{"formula": "SrMg2Sb2", "sg": "P-3m1, no. 164", "case": "neutral missing strontium atom, 30-atom supercell", "xc": "DFT-PBE", "mean outward shift of the defect site's first shell of neighbours [Å]": -0.006, "largest shift of a host atom [Å]": 0.077}